{"compound": "Bi2NiO4", "space_group": "P42/mbc", "method": "DFT-r2SCAN", "energy of formation [eV per atom]": -1.2}
{"compound": "ordered ZrGe0.75Si1.25", "space_group": "I-4m2", "method": "DFT-r2SCAN", "energy of formation [eV per atom]": -0.6}